compound; symmetry; system; functional; remark; conduction-band effective mass [m_0]
Cd6S5Se; P1; -; LDA; -; 0.09
Y2InGaO6; R3; -; PBEsol; -; 0.34
Hg2As3I; C2/c; -; PBE; -; 0.14
CsTl3Sn2Cl12; P-4m2; -; LDA; -; 0.47
SnGeSi4; Imm2; -; PBEsol; doubtful: the gap is so narrow that the bands may be inverted; 0.28
Na5Ag3Se4; P-43m; -; LDA; -; 0.07
1T-SnS2; -; sheet, 1 layer; PBE+D3(BJ); -; 0.38
La4AlGa3O12; R-3; -; PBEsol; doubtful; 0.56
Li2TaNbO6; I4mm; -; PBE; doubtful; 0.51
Pb3ZrHfSnO9; Pm; -; SCAN; -; 0.37
ordered SnS0.5Se1.5; C2/m; sheet, 2 layers; PBE+D3(BJ); doubtful; 0.32
ordered Ge0.5Si0.5P; Cm; -; PBE+D3; doubtful; 0.31
NaLiH4N2; Fdd2; -; PBE+D3(BJ); -; 0.46
SnGeSi4O12; C2; -; r2SCAN+D3(BJ)-ATM; -; 0.75
Al2InGa2Sb5; C2; -; PBE+D3(BJ); -; 0.04
Pb2HfTiO6; I4/m; -; r2SCAN; doubtful; 0.92
Sn2SiGeO8; Immm; -; r2SCAN; -; 0.25
InGaAl2O6; Cm; -; PBEsol; -; 0.30
MgZn5O6; P3m1; -; PBE; -; 0.18
Mo3S4Te2; Cm; -; PBE+D3(BJ); doubtful; 0.58
ordered PbS0.8Se0.2; R-3m; -; MS2; doubtful; 0.14
Ga3Bi3Al2O12; R3; -; r2SCAN; -; 1.66
HfSi2GeO8; P-1; -; PBE; -; 0.47
Si2Sb3AsO14; P3; -; PBE; -; 0.47
Al6PAs5; Pm; -; PBEsol; -; 0.31
β-H2NiO2; -; -; LDA; -; 1.45
InGa2Al3As3P3; P1; -; PBEsol; -; 0.11
Mg4SnSiO8; F-43m; -; LDA; -; 0.34
Sc2AlInN4; Cmmm; -; SCAN; doubtful; 0.34
Cs4Sn3PbI12; Pm; -; PBE; -; 0.57
ZrHf2GeO8; Pmm2; -; PBE+U; -; 0.78
Ta2VNbO10; Amm2; -; RPBE; doubtful; 1.35